Simulation summary

bare Ge(100) slab with p(2×2) dimer buckling, Cl atom (in AlCl2; bonded to Al; one of 2 alike) of the adsorbed product of the step AlCl3 → AlCl2* + Cl*, coverage 0.78 × 10¹⁴ cm⁻² by HSE06 ΔSCF on r2SCAN+rVV10 geometries (remark: its lab check passed, but had no case like this; the product may have lower forms) => BE(Cl 2p3/2) relative to E_vac of the surface prior to adsorption (single-line experimental calibration) 203.08 eV
hydroxylated (-111) surface of monoclinic HfO2 with 2.3 terminal and 2.3 bridging OH groups per nm², Cl atom (in Cl5W; bonded to W; Cl-W 2.28 Å; one of 2 alike) of reacted WCl6 (split into Cl5W (on Hf and O) and Cl (on Hf)), coverage 0.76 × 10¹⁴ cm⁻² by PBEsol ΔSCF on r2SCAN+rVV10 geometries (remark: its lab check passed, but had no case like this; other products may be lower; less sure, as electrons probably drifted into a level that the hole pulls down) => BE(Cl 2p3/2) relative to E_vac of the surface prior to adsorption (single-line experimental calibration) 204.34 eV
surface-hydroxylated (0001) α-Al2O3 (areal density of bridging OH = 15.3 nm⁻²), Cl atom (in Cl3Ga; bonded to Ga; accepting an H bond from O; one of 6 alike) of reacted Ga2Cl6 (split into 2 × Cl3Ga (on O)), coverage 0.73 × 10¹⁴ cm⁻² by PBEsol ΔSCF on r2SCAN+rVV10 geometries (remark: its lab check passed, but had no case like this; other products may be lower) => BE(Cl 2p3/2) relative to E_vac of the surface prior to adsorption (single-line experimental calibration) 203.29 eV
bare bixbyite In2O3(111), Cl atom (bonded to 2 In of the surface) of reacted SiHCl3 (split into Cl2HSi (on O) and Cl (on In)), coverage 0.56 per nm² by PBEsol ΔSCF on r2SCAN+rVV10 geometries (remark: its lab check passed, but had no case like this; other products may be lower) => BE(Cl 2p3/2) relative to E_vac of the surface prior to adsorption (single-line experimental calibration) 203.40 eV
GaAs(110) with coadsorbed OH and H, one on each first-layer Ga and As atom, respectively, Cl atom (in Cl3Ti; bonded to Ti; accepting an H bond from O; one of 3 alike) of the adsorbed product of the step O-H* + TiCl4 → O-TiCl3* + HCl, coverage 0.74 × 10¹⁴ cm⁻² by PBEsol ΔSCF on r2SCAN+rVV10 geometries (remark: its lab check passed, but had no case like this; the surface is metastable, as it has a lower form; the product may have lower forms) => BE(Cl 2p3/2) relative to E_vac of the surface prior to adsorption (single-line experimental calibration) 204.17 eV
hydroxylated hexagonal La2O3(0001), with 10.0 OH per nm², Cl atom (in Cl3Si; bonded to Si; one of 3 alike) of reacted SiCl4 (split into Cl3Si (on O) and Cl (on La)), coverage 0.83 per nm² by HSE06 ΔSCF on r2SCAN+rVV10 geometries (remark: its lab check passed, but had no case like this; one of several forms of this termination; the surface is metastable, as it has a lower form; other products may be lower; a little less sure, as it converged slowly) => BE(Cl 2p3/2) relative to E_vac of the surface prior to adsorption (single-line experimental calibration) 203.79 eV
(101)-oriented α-cristobalite SiO2 with 4.9 × 10¹⁴ surface NH2 groups/cm², Cl atom (bonded to Hf; one of 4 alike) of intact adsorbed HfCl4, coverage 0.61 × 10¹⁴ cm⁻² by r2SCAN ΔSCF on r2SCAN+rVV10 geometries (remark: its lab check passed, but had no case like this; one of several forms of this termination; the surface is metastable, as it has a lower form) => BE(Cl 2p3/2) relative to E_vac of the surface prior to adsorption (single-line experimental calibration) 203.07 eV
pristine nickel (111) substrate, Cl atom (in Cl4Mo; bonded to Mo, and to Ni of the surface; one of 2 alike) of the adsorbed product of the step MoCl5 → MoCl4* + Cl*, coverage 1.20 × 10¹⁴ cm⁻² by r2SCAN ΔSCF on r2SCAN+rVV10 geometries (remark: its lab check passed, but had no case like this; the product may have lower forms) => Cl 2p3/2 binding energy (referenced to the Fermi level, calibrated to one measured line) 198.40 eV